Calculated properties

PBEsol predicts that a neutral Ni vacancy in SrNi2Al9 (P6/mmm) (24-atom cell, from the pure elements) has an energy of formation of 1.95 eV.

PBEsol predicts that a neutral tantalum vacancy defect (Vac_Ta) (8-fold site) in Ta2TiMgO8 (C2, no. 5) (48-atom host supercell, chemical potentials taken from the elemental phases) (remark: doubtful) has an energy of formation of 16.23 eV.

rVV10 predicts that a neutral tungsten vacancy defect (Vac_W) (site 1 of 2) in MoTiW2Te8 (Pmm2, no. 25) (24-atom host supercell, chemical potentials taken from the elemental phases) has an energy of formation of 1.96 eV.

HSE06 gives a neutral Al vacancy (next to 3 Ni and 3 Pt) in Pt2NiCuAl6 (P3m1) (30-atom cell, from the pure elements) (remark: doubtful: it includes the strain energy of another functional's geometry) an energy of formation of 2.87 eV.

r²SCAN+D3(BJ)-ATM+SOC predicts that neutral nitrogen at an interstitial site (N_i) in Ag3Sc2 (I4/mmm, no. 139) (scandium-rich, 25 atoms/cell) (remark: doubtful: it includes the strain energy of another functional's geometry) has an energy of formation of -1.89 eV.

HSE06 gives a neutral zirconium vacancy defect (Vac_Zr) (site 1 of 4) in Zr4Hf3CN6 (P1, no. 1) (28-atom host supercell, chemical potentials taken from the elemental phases) (remark: doubtful: it includes the strain energy of another functional's geometry) an energy of formation of 3.32 eV.

GAM gives a neutral magnesium vacancy defect (Vac_Mg) (site 2 of 2) in ordered Mg2Sn0.5Si0.5O4 (P3m1, no. 156) (42-atom host supercell, chemical potentials taken from the elemental phases) an energy of formation of 8.97 eV.

HSE06 gives a neutral indium-on-arsenic antisite (In_As) (site 7 of 7) in ordered In0.875Al0.125P0.125As0.875 (Pmm2, no. 25) (32-atom host supercell, chemical potentials taken from the elemental phases) (remark: doubtful: it includes the strain energy of another functional's geometry) an energy of formation of 2.58 eV.

PET-OMAD-S (machine-learned potential) predicts that a neutral indium-on-copper antisite (In_Cu) (site 2 of 4) in In3Cu8Hf (P1, no. 1) (36-atom host supercell, chemical potentials taken from the elemental phases) has an energy of formation of 1.11 eV.

r²SCAN-L gives a neutral carbon vacancy defect (Vac_C) (site 1 of 4) in TiHf6C7 (R-3m, no. 166) (42-atom host supercell, chemical potentials taken from the elemental phases) (remark: doubtful: it includes the strain energy of another functional's geometry) an energy of formation of 1.09 eV.

PBEsol predicts that a neutral gallium vacancy defect (Vac_Ga) in Al2GaLa5 (I4/mcm, no. 140) (32-atom host supercell, chemical potentials taken from the elemental phases) has an energy of formation of 1.69 eV.

r²SCAN+rVV10 gives neutral interstitial aluminum (Al_i) in Al5Mn (P2_1/m, no. 11) (aluminum-rich, 36 atoms/cell) (remark: doubtful: the cells may be in different spin or electronic states, so their differences needn't come from the stated change) an energy of formation of 1.36 eV.

r²SCAN+D3(BJ)-ATM predicts that a neutral carbon vacancy defect (Va_C) (site 2 of 4) in VNbTa6C4 (P3m1, no. 156) (48-atom host supercell, chemical potentials taken from the elemental phases) (remark: doubtful: it includes the strain energy of another functional's geometry) has an energy of formation of 3.21 eV.

HSE06 predicts that a neutral tin vacancy defect (Vac_Sn) (site 1 of 3) in Sn6Ta6La (P6/mmm, no. 191) (26-atom host supercell, chemical potentials taken from the elemental phases) (remark: doubtful: it includes the strain energy of another functional's geometry) has an energy of formation of 4.48 eV.

r2SCAN gives a neutral Mg vacancy (site 4 of 5) in Mg15Si (P-6m2) (48-atom cell, Si-rich) an energy of formation of 0.67 eV.

r²SCAN-L predicts that neutral interstitial titanium (Ti_i) in Ga3Ti10As3 (P-62m, no. 189) (48-atom host supercell, chemical potentials taken from the elemental phases) (remark: doubtful: it includes the strain energy of another functional's geometry) has an energy of formation of 2.70 eV.

PBEsol gives a neutral Ni vacancy (11-fold site) in Ni6HfGe4 (P-6m2) (33-atom cell, from the pure elements) an energy of formation of 1.21 eV.

r2SCAN predicts that a neutral aluminum vacancy defect (Vac_Al) in AlGaAu2Ca (P4/nmm, no. 129) (30-atom host supercell, chemical potentials taken from the elemental phases) has an energy of formation of 1.76 eV.

PBEsol gives a neutral lead vacancy defect (Vac_Pb) (site 2 of 4) in ordered PbS0.75Se0.25 (Cmmm, no. 65) (32-atom host supercell, chemical potentials taken from the elemental phases) an energy of formation of 2.35 eV.

r²SCAN+SOC gives a neutral Au-on-Al antisite in Zr3Pt2AuAl3 (P31m) (54-atom cell, from the pure elements) (remark: doubtful: it includes the strain energy of another functional's geometry) an energy of formation of 0.48 eV.

r2SCAN gives a neutral arsenic vacancy defect (Vac_As) (site 3 of 7) in Al2GaIn4As7 (P1, no. 1) (28-atom host supercell, chemical potentials taken from the elemental phases) (remark: doubtful: it includes the strain energy of another functional's geometry) an energy of formation of 3.75 eV.

SevenNet-l3i5 (machine-learned potential) gives a neutral sulfur-on-nickel antisite (S_Ni) in thiospinel Co2NiS4 (28-atom host supercell, chemical potentials taken from the elemental phases) (remark: doubtful) an energy of formation of 2.93 eV.

SevenNet-0 (machine-learned potential) gives neutral copper at an interstitial site (Cu_i) in Ga6SbAs5 (P31m, no. 157) (36-atom host supercell, chemical potentials taken from the elemental phases) an energy of formation of 0.90 eV.

HSE06 gives a neutral silicon vacancy defect (Vac_Si) in ZrMgSi2O7 (C2, no. 5) (33-atom host supercell, chemical potentials taken from the elemental phases) (remark: doubtful: it includes the strain energy of another functional's geometry) an energy of formation of 15.39 eV.

PBEsol predicts that a neutral Ta-on-W antisite in Ta3W (R-3m) (32-atom cell, W-rich) has an energy of formation of 0.13 eV.

r2SCAN gives neutral carbon at an interstitial site (C_i) in Ru3TaSi2 (P4/mmm, no. 123) (24-atom host supercell, chemical potentials taken from the elemental phases) an energy of formation of -0.58 eV.

r2SCAN predicts that a neutral antimony vacancy defect (Vac_Sb) in In7As5Sb2 (Immm, no. 71) (28-atom host supercell, chemical potentials taken from the elemental phases) has an energy of formation of 0.10 eV.

PET-OMat-S (machine-learned potential) gives a neutral Te vacancy (site 4 of 4) in MoVTe4 (P-3m1) (36-atom cell, from the pure elements) (remark: doubtful: it includes the strain energy of another functional's geometry) an energy of formation of 2.06 eV.

PBEsol gives a neutral aluminum-on-tantalum antisite (Al_Ta) in Al6CuTa (P4/mmm, no. 123) (32-atom host supercell, chemical potentials taken from the elemental phases) an energy of formation of 0.63 eV.

HSE06 predicts that neutral oxygen at an interstitial site (O_i) in AgMgF4 (P2_1/c, no. 14) (24-atom host supercell, chemical potentials taken from the elemental phases) (remark: doubtful: it includes the strain energy of another functional's geometry) has an energy of formation of 2.43 eV.

HSE06 predicts that a neutral scandium vacancy defect (Vac_Sc) (next to 12 Co, 3 Sc and 1 Zr) in Co8ZrSc3 (R3m, no. 160) (36-atom host supercell, chemical potentials taken from the elemental phases) (remark: doubtful: it includes the strain energy of another functional's geometry) has an energy of formation of -16.04 eV.

LAK gives neutral interstitial cesium (Cs_i) in ordered Cs0.5K0.5MgSb (P4mm, no. 99) (24-atom host supercell, chemical potentials taken from the elemental phases) (remark: doubtful: it includes the strain energy of another functional's geometry) an energy of formation of 2.55 eV.